single N atom on free-standing monolayer 1H-MoS<sub>2</sub> with two S vacancies, one per face, as close together as possible by r2SCAN+rVV10 (remark: bonds of the sheet break open; only between two bound sites, not for getting free; leaving the opening costs more) => zero-point-energy correction to the through-sheet barrier measured from the adsorption minimum -0.02 eV
amorphous 1:3:2 indium-gallium-zinc oxide, Zn atom (neighbours O at 1.97, 2.02 and 2.12 Å; H at 1.61 Å; nearest metal Ga at 2.86 Å; 1.61 Å from the defect) at an O vacancy holding two H (charge 0; as two H on metals; the missing O was bonded to 1 Ga and 3 Zn; nearest metals Zn at 1.7 Å, Zn at 2.0 Å, Ga at 2.3 Å, Zn at 2.9 Å and Ga at 3.2 Å) by HSE06 ΔSCF on r2SCAN geometries (remark: not checked against measurements; a learned potential made the glass) => Zn 2p core-level shift (CLS) from the mean Zn binding energy in the pristine film 0.67 eV
amorphous HfO2 with 6.7 OH per nm², then modified (OH replaced by Cl: 5.0 per nm²), recoil ejection of Cl from the surface, kick along the outward normal to the Cl atom, which has 3 Cl-Hf bonds to the surface and lies 2.01 Å below the highest atom, 1.19 nm² cell at 0 K, one trajectory after a recoil of 7.69 eV by r2SCAN molecular dynamics (remark: the fragment may still share charge with the slab where its flight was stopped; a learned potential made the glass) => chlorine height increase Δh at 75.82 fs 3.53 Å, chlorine height increase Δh at 90.82 fs 4.03 Å, chlorine height increase Δh at 105.82 fs 4.50 Å
S in place of one Co atom in the top plane of the Co/Si-terminated CoSi2(110) surface, S relaxes off the site by BEEF-vdW on rescaled rev-vdW-DF2 geometries (remark: the same calculation in rev-vdW-DF2 missed its lab check on pure metals) => substitutional formation energy (S from H<sub>2</sub>S(g) − H<sub>2</sub>(g), Co to ferromagnetic solid Co) -0.11 eV, segregation energy E<sub>seg</sub> with respect to the same type of site at a depth of 3.8 Å (negative if this site is favoured) -2.30 eV
gallium arsenide (GaAs), vacancy on the arsenic sublattice complexed with substitutional carbon on the arsenic site (VAs–CAs), charge state 0, C1 symmetry by r2SCAN => C–Ga separation averaged over 3 neighbours of the defect's carbon atom (64-site supercell, single-k-point sampling) 2.034 Å, net integrated spin magnetization 0 μB
H-terminated Ge(100)-(2×1) (one H per dimer atom), band of the twist of CH2 bonded to C and N (one mode per cell) at the reacting site after the step Ge-H* + Hf(NEtMe)4 → Ge-NEtMe* + HfH(NEtMe)3, supercell cross-section 1.3 nm² by r2SCAN+rVV10 (remark: the product may have lower forms) => relative contribution of the named vibration to the band 70 %
low-cristobalite SiO<sub>2</sub>(101) with 4.9 single silanol groups per square nanometre, reaction O-TaCl4* + AlHMe2 → O-TaHCl3* + AlMe2Cl (ligand swap with a co-reactant; following O-H* + TaCl5 → O-TaCl4* + HCl; the grafted Ta is bonded to one O and one OH of the surface), periodic surface cell, 1.63 nm² by r2SCAN+rVV10 => r(Ta-H), bond formed, in the product geometry 1.73 Å
amorphous 3:2:1 indium-gallium-zinc oxide, In atom (bonded to 5 O at 2.06 to 2.40 Å), quenched, defect-free, sample ID 6 by HSE06 on r2SCAN geometries (remark: such values missed their lab check, which had only other elements; a learned potential made the glass) => ¹¹⁵In NMR quadrupolar coupling parameter C_Q 145 MHz
Ge-Ge bond oxidation of Ge(SiH<sub>3</sub>)<sub>2</sub>(OH)-GeH<sub>3</sub> (SiGe cluster model) by peracetic acid in aqueous solution, 3 additional explicit water molecules, 1 M etchant, single-step oxidation by LC-ωPBE-D3(BJ)/SMD//B3LYP-D4 (remark: this method missed its lab check; ωB97M-V's barriers for Ge and SiGe are far above those from measured etch rates) => log₁₀(k<sub>TST</sub>/s⁻¹) per bond (25 °C, [etchant] = 1 M) -12.6
Si<sub>0.5</sub>Ge<sub>0.5</sub>(100)-2×1 with one H saturating the dangling bond of each dimer atom, etch step (*Si)Si(OH)3 + H2O(g) → *SiH + Si(OH)4(g) (H2O breaking the last Si-Si back bond; once the site has reacted with 2 H2O), reactant geometry at the Si center: r(Si-O) = 1.63, 1.64, 1.64 Å, r(Si-Si) = 2.35 Å, the 2.35 Å bond dissociates, in-plane cell area 1.22 nm² by HSE06-D3(BJ)//r2SCAN+rVV10 with a ωB97M-V cluster correction (remark: not checked against measurements; one random arrangement of the alloy) => initial-state adsorption energy E<sub>ad</sub> (negative for binding) -0.40 eV
2H-WSe2 (P63/mmc) with Fe on 4.17% of the W sites (6.7×10²⁰ cm⁻³), bulk layered crystal, periodic array of neutral dopants, at the undoped r2SCAN+rVV10 lattice, site symmetry -6m2, no spin-orbit coupling by LAK on r2SCAN+rVV10 geometries (remark: not checked against measurements; another form is close in energy, and other methods may prefer it; one dopant per cell can't show mixed charge states) => number of free charge carriers in the host bands per impurity atom 0.00
gaseous Zr(GeH3)Cl3⁺, doublet, rearranged, cation of: trichloro(germyl)zirconium by ωB97X-D3(BJ) => net atomic charge of zirconium in the Hirshfeld scheme 0.70 e, Hirshfeld partial charge on each chlorine atom -0.06 e, Hirshfeld spin population on the Zr atom 0.18, integrated spin density on each Cl atom (Hirshfeld partitioning) 0.02
pristine cobalt (0001) substrate, Cl atom (in ClMoO2; bonded to Mo) of the adsorbed product of the step MoO2Cl2 → MoO2Cl* + Cl*, coverage = 1.19/nm2 by r2SCAN ΔSCF on r2SCAN+rVV10 geometries (remark: its lab check passed, but had no case like this; the product may have lower forms) => Cl 2p3/2 binding energy (referenced to the Fermi level, calibrated to one measured line) 198.40 eV
amorphous phase of La<sub>2</sub>Hf<sub>2</sub>O<sub>7</sub>, reaction La-O + NH3 → La-NH2 + H-O of one molecule with one La-O bond, lowest among the bonds of this kind examined by PBE0-D3(BJ) on r2SCAN+rVV10 geometries (remark: barely checked against measurements; a learned potential made the glass; probably about 0.2 eV too low, to judge by coupled cluster on molecules; the search is unsure in glasses with a metal; the energy may include a settling of the glass) => E<sub>TS</sub> (vs. free gas + empty glass) 0.00 eV
cubic tantalum carbide (TaC) [Fm-3m], one I atom captured by the C monovacancy, I neighboring 6 Ta and 12 C, vacancy creation included, reference states: I2(g) for added I, elemental carbon for removed C by PBEsol on rescaled r2SCAN geometries (remark: not checked against measurements; the small cell strains the trapped impurity, raising its energy) => E<sub>sol</sub> (no ZPE) 8.83 eV, solution energy E<sub>sol</sub> with r²SCAN ZPE 8.86 eV
aluminum nitride (AlN), substitutional magnesium on the aluminum site complexed with substitutional magnesium on the aluminum site (MgAl–MgAl), charge -1, spin 1/2, about Cs symmetry, nucleus: Mg with 4 N at 1.99 to 2.14 Å, part of the defect, 2.14 Å from the atom with the most spin by PBEsol on HSE06 geometries (remark: the isotropic part lacks core polarization) => A<sub>iso</sub>(²⁵Mg) 3.63 MHz, ²⁵Mg axial hyperfine parameter b (A∥ = a + 2b) -1.32 MHz
calcium and tungsten co-doped ZrO<sub>2</sub>, antipolar orthorhombic phase (Pbca), at 6.25% and 6.25% of cation sites, respectively, fully relaxed Zr<sub>28</sub>Ca<sub>2</sub>W<sub>2</sub>O<sub>64</sub> supercell, one special quasi-random structure by r2SCAN+rVV10 => effective coordination number around O 3.3, mean O bond length 2.130 Å
As vacancy near where Al<sub>2</sub>O<sub>3</sub> meets the cation-terminated (001) face of In<sub>0.5</sub>Ga<sub>0.5</sub>As, d = 7.9 Å into In<sub>0.5</sub>Ga<sub>0.5</sub>As, measured from interface 1 (Al<sub>2</sub>O<sub>3</sub> on the upper, cation-terminated (001) face of In<sub>0.5</sub>Ga<sub>0.5</sub>As) by TASK (remark: one site in one model; a metastable level in HSE06; the same calculation in HSE06 missed its lab check) => E<sub>t</sub> − E<sub>v</sub> (+1/0), In<sub>0.5</sub>Ga<sub>0.5</sub>As 0.62 eV, E<sub>t</sub> − E<sub>v</sub> (0/-1), In<sub>0.5</sub>Ga<sub>0.5</sub>As 0.64 eV
single Kr atom on free-standing monolayer hexagonal BN with a one-ring nanopore of six missing atoms, rimmed by 6 atoms each with one H, translocation transition state by r2SCAN+rVV10 => hole widening, mean in-plane move of the nearest H atoms away from the penetrating species 0.23 Å
amorphous 2:1:2 indium-gallium-zinc oxide, H atom (of a hydroxyl; nearest O at 0.973 and 2.12 Å; its O has Zn at 2.03 Å (which has 4 O), In at 2.08 Å (5 O)) at an O vacancy holding two H (charge +2; as one H on metal and a hydroxyl; the missing O was bonded to 2 In and 1 Zn; nearest metals In at 1.8 Å, Zn at 2.5 Å, Zn at 2.7 Å, In at 2.8 Å and Zn at 3.2 Å) by HSE06 on r2SCAN geometries (remark: such values missed their lab check, which had only other elements; a learned potential made the glass; the structure isn't a minimum in HSE06; includes a lasting rearrangement of the glass) => ²H quadrupole coupling C_Q (eQV_zz/h) 0.272 MHz, electric-field-gradient (EFG) asymmetry η 0.08
bare tetragonal SrTiO3(001), SrO-ended, ordered monolayer of the thiol C12H26S (R-SH → RS* + H*, R = dodecyl, H* on a surface anion), packing density 4.95 molecules/nm², 3 per supercell by r2SCAN+rVV10 on rev-vdW-DF2 geometries (remark: this kind of calculation missed its lab check; such changes were mostly too negative; protons moved, so the layer isn't quite the equation's product) => work function change upon coating (vacuum level shift, no band bending) 2.07 eV
MgF<sub>2</sub> bulk phase [P42/mnm], etch reaction MgF2(s) + 2 CH3COOH(g) → Mg(CH3COO)2(g) + 2 HF(g) by ωB97M-V//r2SCAN+rVV10 (remark: only r2SCAN+rVV10 has a lab check's verdict) => energy change of the overall reaction per etched atom 3.29 eV
a-In-Zn-O (cation ratio In:Zn = 1:1), Zn atom (bonded to 4 O; 3.39 Å from the defect) at an O vacancy with one H 3.6 Å away (charge -1; as H on metal; the missing O was bonded to 1 In and 3 Zn; the metals nearest to the vacant site are In at 2.0 Å, Zn at 2.1 Å, In at 2.4 Å, In at 2.6 Å and Zn at 3.1 Å) by r2SCAN (remark: such values missed their lab check; a learned potential made the glass; it may ionize in a larger cell; metals trap two of the electrons, and in HSE06 such forms are almost never as stable as charge +1) => ⁶⁷Zn quadrupolar coupling constant C_Q -25.3 MHz, electric-field-gradient (EFG) asymmetry η 0.31
polar orthorhombic (Pca21) ZrO2 with Er on 6.25% of the cation sites and compensating vacancies on 1.56% of the O sites, clamped to the polar phase's (111) plane at 0% biaxial strain, in its own lowest orientation, one quasi-random Zr30Er2O63 cell by r2SCAN (remark: not checked against measurements) => relative energy with respect to the ferroelectric Pca2_1 film 0.0 meV per formula unit
interstitial Y in a-C:H (36 at.% H), charge +1, Fermi level at the gap centre, ⟨lowest-energy site⟩ averaged over the simulation cells by DD-PBE0 on r2SCAN geometries (remark: not checked against measurements; the glass is a bond-switching model; an electronic state is unsure; the glass settled further in some cells) => solution energy relative to a free Y atom -3.99 eV
orthorhombic disilicon dinitride oxide (Si<sub>2</sub>N<sub>2</sub>O) [Cmc2<sub>1</sub>], substitutional phosphorus on the silicon site complexed with substitutional aluminum on the silicon site (PSi–AlSi), charge +1, spin 1/2, about C1 symmetry, nucleus: Al with 1 O at 1.74 Å and 3 N at 1.79 to 1.92 Å, part of the defect, 1.92 Å from the atom with the most spin by HSE06 (remark: the isotropic part lacks core polarization) => ²⁷Al Fermi contact coupling A<sub>iso</sub> -22.8 MHz, b(²⁷Al) = (A<sub>∥</sub> − A<sub>iso</sub>)/2 0.68 MHz
InGaZnO<sub>4</sub> (amorphous), Ga atom (bonded to 4 O; 2.96 Å from the defect) at an O vacancy with one H 3.5 Å away (charge -1; as H on metal; the missing O was bonded to 3 In and 1 Ga; the metals nearest to the vacant site are In at 1.6 Å, In at 1.8 Å, In at 2.2 Å, Zn at 3.5 Å and Ga at 3.6 Å) by LAK on r2SCAN geometries (remark: such values missed their lab check; a learned potential made the glass; metals trap two of the electrons, and in HSE06 such forms are almost never as stable as charge +1) => ⁷¹Ga quadrupolar coupling constant C_Q 21.2 MHz
hafnon (hafnium silicate), substitutional phosphorus on the silicon site complexed with substitutional boron on the silicon site (PSi–BSi), lowest-energy configuration for each charge state by DD-r2SCAN (remark: the supercell may bias an open shell's anisotropy; not checked against measurements) => lowest of the three principal elastic dipole components, charge +1, Fermi level pinned to the VBM (positive = lattice dilation) -20.4 eV, intermediate principal double-force moment of the defect (elastic dipole, positive = expansive), charge +1, Fermi level at the top of the valence band -12.0 eV, most positive principal value of the elastic dipole tensor for charge state +1, Fermi level pinned at the VBM (positive for an expansive defect) -4.8 eV
cubic ordered Mg<sub>0.125</sub>Zn<sub>0.875</sub>Se [F-43m], substitutional iridium on the magnesium site (IrMg), atomically ordered alloy by r2SCAN (remark: the spin is unsure) => unpaired electron number in the q = +2 state 1, unpaired electron number in the q = 0 state 3, unpaired electron number in the q = -1 state 2, μ_Ir in the PAW sphere at defect charge state q = +2 0.53 μB, μ_Ir in the PAW sphere at defect charge state q = 0 1.74 μB, μ_Ir in the PAW sphere at defect charge state q = -1 1.28 μB
trigonal Al<sub>3</sub>Ni<sub>2</sub> [P-3m1], diffusion of interstitial nitrogen by r2SCAN (remark: not checked against measurements; the lowest interstitial has a host atom off its site, which may take a high barrier to reach; in the undisturbed crystal it would dissolve less, bind to vacancies more strongly and perhaps move faster; one hop wasn't confirmed by a DFT saddle, so a barrier may be higher; reaching this path from the most stable site may cost more) => migration barrier for 3D diffusion without ZPE correction 2.05 eV, zero-point-corrected energy barrier to three-dimensional migration 2.04 eV
AlCl₃* → AlCl₂* + Cl* on an IrAl(110) slab (Al/Ir-terminated) with a preadsorbed Cl coverage of 7.8 nm⁻², 1.02 nm² cell by harmonic transition-state theory on r2SCAN+rVV10//rev-vdW-DF2 (remark: the same calculation in rev-vdW-DF2 missed its lab check on clean surfaces' barriers; an adsorbed state may be short-lived; it may split as it lands; the layer rearranges into a higher form than its reference, and a lower one may exist; only an estimate, as no saddle converged; may be too fast, as any rise to the separated fragments isn't counted; the reactant is unbound in this method, so this means little) => log10(k<sub>f</sub>/s⁻¹) at 200 °C 8.1, log10(k<sub>f</sub>/s⁻¹) at 300 °C 8.9, log10(k<sub>f</sub>/s⁻¹) at 400 °C 9.4
Si vacancy with added H near the interface of nitrided SiO2 on 4H-SiC(11-20), distance 2.2 Å from interface 1 into 4H-SiC by HSE06 (remark: one site in one model; the defect moves or rebonds away from this site; the passivant doesn't stay bonded at the defect; its rebonding leaves an atom further out short of a bond; its depth differs with its charge; not checked against measurements) => energy released on capture of an isolated hydrogen atom from vacuum (E<sub>F</sub> − E<sub>V</sub> = 0 in 4H-SiC) 3.15 eV